DFT results

* Ti3W2B4C3 (space group P-6m2): DFT-r2SCAN G 233.9 GPa, E 553 GPa
* marcasite-type iron diselenide: DFT-PBEsol G 103 GPa, E 249 GPa
* Sr2PtH2I2 (space group P-3m1): r²SCAN+rVV10 G 10 GPa, E 25 GPa
* ErNi4B (space group P6/mmm): DFT-r2SCAN G 86 GPa, E 223 GPa